formula & space group & case & method & remark & result \\
\hline
Pt3PdS8 & R-3m & - & rev-vdW-DF2 & doubtful & hole eff. mass (directional harmonic avg.) 1.833 m0 \\
rhombohedral GaSiP & R3m, no. 160 & - & OFR2 & - & hole eff. mass (directional harmonic avg.) 0.273 m0 \\
monoclinic Y$_3$Sc$_3$Ta$_2$O$_{14}$ & C2, no. 5 & - & mBJ & - & hole eff. mass (directional harmonic avg.) 2.224 m0 \\
triclinic NiTa$_2$Cl$_{12}$ & P$\bar{1}$, no. 2 & -1.2% uniaxial strain along [100] & rVV10 & doubtful & hole eff. mass (directional harmonic avg.) 3.648 m0 \\
tetragonal Y$_2$SiWO$_8$ & I$\bar{4}$, no. 82 & - & MGGAC & doubtful & hole eff. mass (directional harmonic avg.) 4.184 m0 \\
orthorhombic In$_2$Al$_2$As$_3$Sb & Fmm2, no. 42 & - & SCAN+rVV10 & - & hole eff. mass (directional harmonic avg.) 0.133 m0 \\
trigonal Ca$_3$Al$_3$Sn$_2$TaO$_{14}$ & P321, no. 150 & - & r2SCAN meta-GGA & doubtful & hole eff. mass (directional harmonic avg.) 3.075 m0 \\
rhombohedral B$_2$PAs & R3m, no. 160 & -1.2% biaxial strain in the (10-10) plane & WC & - & hole eff. mass (directional harmonic avg.) 0.256 m0 \\
monoclinic Cd$_4$MgSTe$_4$ & Cm, no. 8 & - & r2SCAN meta-GGA & - & hole eff. mass (directional harmonic avg.) 0.279 m0 \\
rhombohedral SnSc$_2$Se$_4$ & R$\bar{3}$m, no. 166 & - & rev-vdW-DF2 & - & hole eff. mass (directional harmonic avg.) 0.584 m0 \\
2H-strontium nickelate & - & at 9 GPa & rev-vdW-DF2 & - & hole eff. mass (directional harmonic avg.) 3.202 m0 \\
C5H5BO4 & P21/c & - & rVV10 & - & hole eff. mass (directional harmonic avg.) 2.326 m0 \\
Ag2HgSiS3Te & Cm & - & r2SCAN meta-GGA & - & hole eff. mass (directional harmonic avg.) 0.743 m0 \\
rhombohedral Mg$_4$ZnS$_5$ & R3m, no. 160 & - & r2SCAN meta-GGA & - & hole eff. mass (directional harmonic avg.) 0.678 m0 \\
triclinic C$_6$H$_{22}$Br$_4$N$_2$Sn & P$\bar{1}$, no. 2 & at 2 GPa & rVV10 & - & hole eff. mass (directional harmonic avg.) 1.916 m0 \\
monoclinic magnesium germanium nitride & Cm, no. 8 & - & r2SCAN meta-GGA & doubtful & hole eff. mass (directional harmonic avg.) 1.372 m0 \\
Cs2TlAlCl6 & Fm-3m & - & r2SCAN meta-GGA & - & hole eff. mass (directional harmonic avg.) 1.337 m0 \\
rhombohedral sulphur & R$\bar{3}$, no. 148 & - & DFT-LDA & doubtful: it relaxed to a cell whose proportions differ from the given one's by over 8% & hole eff. mass (directional harmonic avg.) 1.265 m0 \\
TiSHCl & R3m & - & mTASK & - & hole eff. mass (directional harmonic avg.) 1.057 m0 \\
monoclinic SrMoWS$_6$ & C2/m, no. 12 & - & TASK & - & hole eff. mass (directional harmonic avg.) 0.794 m0 \\
Cd2SnO4 & Fddd & - & DFT-LDA & - & hole eff. mass (directional harmonic avg.) 2.734 m0 \\
monoclinic C$_2$H$_6$Cd & P2$_1$/c, no. 14 & +6.75% shear strain between [010] and [100] & r2SCAN+D3(BJ) & doubtful & hole eff. mass (directional harmonic avg.) 1.363 m0 \\
monoclinic magnesium metagermanate & P2$_1$/m, no. 11 & +3% uniaxial strain along [010], other dimensions held & r2SCAN meta-GGA & - & hole eff. mass (directional harmonic avg.) 3.216 m0 \\
tetragonal ytterbium tantalate & I4$_1$/amd, no. 141 & - & DFT (PBEsol) & 4f levels left out & hole eff. mass (directional harmonic avg.) 1.918 m0; modulus of rigidity (Hill average) 36.40 GPa; Hill Young's modulus E$_H$ 101.0 GPa; elastic tensor component C$_{11}$ 258.1 GPa; elastic tensor component C$_{12}$ 91.22 GPa \\
tetragonal RbCdCl$_2$Br & P4/mmm, no. 123 & - & r2SCAN meta-GGA & - & hole eff. mass (directional harmonic avg.) 0.566 m0; modulus of rigidity (Hill average) 15.04 GPa; Hill Young's modulus E$_H$ 39.28 GPa; elastic tensor component C$_{11}$ 63.36 GPa; elastic tensor component C$_{12}$ 21.62 GPa \\
C7H9NO2S & P1 & - & r2SCAN+D3(BJ) & doubtful & hole eff. mass (directional harmonic avg.) 4.089 m0 \\
monoclinic Si$_2$PN$_3$ & P2$_1$, no. 4 & - & DFT-LDA & - & hole eff. mass (directional harmonic avg.) 0.743 m0 \\
rhombohedral cadmium metagermanate & R$\bar{3}$c, no. 167 & - & r2SCAN+D3(BJ) & - & hole eff. mass (directional harmonic avg.) 1.931 m0 \\
PbCd2STe2 & Imm2 & - & mBEEF & - & hole eff. mass (directional harmonic avg.) 0.796 m0 \\
monoclinic B$_2$S$_2$O$_9$ & C2, no. 5 & - & DFT-LDA & doubtful & hole eff. mass (directional harmonic avg.) 3.140 m0 \\
rhombohedral MnCoF$_6$ & R$\bar{3}$, no. 148 & - & DFT (PBEsol) & doubtful & hole eff. mass (directional harmonic avg.) 2.827 m0 \\
triclinic C$_{22}$H$_{12}$N$_2$O$_2$S & P$\bar{1}$, no. 2 & at 0.5 GPa & rVV10 & doubtful & hole eff. mass (directional harmonic avg.) 6.093 m0 \\